Formula  Space group  System  Method  Remark  net spin moment [μ_B/atom]  experimental value
Cr3Si  Fm-3m  +2% biaxial strain in the (110) plane  PBEsol  doubtful  0.3  -
MnS2  Pa-3  spins ferromagnetic  r2SCAN  -  0.3  -
B2 Fe1 Pt1  Amm2  constrained to the FeNiB$_{2}$ lattice  LDA  -  0.0  -
Co1 Ni1 Ru1  P3m1  -  revPBE  doubtful  0.0  -
Ge1 V1 Zn2  P4/mmm  -  r2SCAN  -  0.4  -
B1 Fe1 Li1 O3  Cc  -  PBE+U  -  0.7  -
NaCrNbO5  C2/c  -  PBE+U  -  0.2  -
Ca1 Cr1 La2 O6  R$\bar{3}$  -  PBEsol+U  -  0.2  -
MnPd2  Pnma  -  LDA  -  0.0  -
Fe4 O9 Ta2  P$\bar{3}$c1  under biaxial strain of -1.5% in the (0001) plane  PBE  -  1.1  -
scheelite-type cerium arsenate  -  -  r2SCAN  -  0.2  -
β-cobalt  -  -  LDA  -  1.6  saturation moment per atom 1.7 μB (fcc, approximate value)
O6 Pb2 Ru1 Zr1  Fm$\bar{3}$m  8 GPa  HSE06  -  0.2  -
As2 Br2 Mn1 V1  Pm  -  PBEsol  -  0.7  -
Al1 Co1 Cu1  F$\bar{4}$3m  (111) in-plane biaxial strain of +1.5%, no out-of-plane cell relaxation  PBEsol  -  0.3  -
Cd1 Ir1 O6 Sr3  R$\bar{3}$c  under biaxial strain of +1.6% in the (0001) plane  r2SCAN  -  0.1  -